With r²SCAN+rVV10, we obtain for F2 O1 Sn2 (P21/m) a formation energy of -2.0 eV/atom.

With DFT-r2SCAN, we obtain for Sc2Au7Zn12 (P-3) a mean Bader basin volume (Sc) of 11.4 Å³, a mean Bader basin volume (Au) of 23.0 Å³ and a mean Bader basin volume (Zn) of 13.6 Å³.

Calculations on Ga1 Rh2 Zn1 (P4/mmm) with DFT-r2SCAN yield a bulk modulus of 206 GPa.

Calculations on C12H13NOS (P21) with r²SCAN+rVV10 yield a field gradient Vzz (O) of -15.2 ×10²¹ V/m², a field gradient's asymmetry (O) of 0.04, a quadrupole coupling size (O) of 9.43 MHz, a highest NQR line (O) of 2.83 MHz, a field gradient Vzz (N) of -5.60 ×10²¹ V/m² and a field gradient's asymmetry (N) of 0.13.

Calculations on Cs1 S3 U1 Zn1 (Cmcm) with r²SCAN+rVV10 yield a volume of 28 Å³/atom.

With r²SCAN+rVV10, we obtain for Cs3PbU3Se8 (R-3m) a net magnetic moment of 0.5 μB/atom.

With r²SCAN+rVV10, we obtain for Bi5 In1 (Cmmm) a width of hyperbolic range of 0.00 eV and a mean interband ε2 from 800 to 2500 nm of 79.

With DFT-r2SCAN, we obtain for Ca3 In3 Ru1 Sn2 (P-62m) a states at the Fermi level per eV per atom of its element (Ca 3d) of 0.39, a states at the Fermi level per eV per atom of its element (Ru 4d) of 1.16, a states at the Fermi level per eV per atom of its element (In 5s) of 0.070, a states at the Fermi level per eV per atom of its element (In 5p) of 0.39, a states at the Fermi level per eV per atom of its element (Sn 5s) of 0.017 and a states at the Fermi level per eV per atom of its element (Sn 5p) of 0.85.

With r²SCAN with spin–orbit coupling, we obtain for Al2 Mo1 O9 Sr3 (P-3m1) a r2SCAN gap with the coupling of 1.66 eV.

With DFT-r2SCAN, we obtain for MgGa8Al2 (P-1) a mean Bader basin volume (Mg) of 6.6 Å³, a mean Bader basin volume (Ga) of 19.8 Å³ and a mean Bader basin volume (Al) of 14.0 Å³.

Calculations on C34H20F4O2 (P-1) with r²SCAN+rVV10 yield a hole mass (along a) of 0.74 m_e.

Calculations on Cr1 Ni2 Rh5 (I4/mmm) with DFT-r2SCAN yield a mean Bader charge (Cr) of 1.03 e, a mean Bader charge (Ni) of 0.18 e and a mean Bader charge (Rh) of -0.28 e.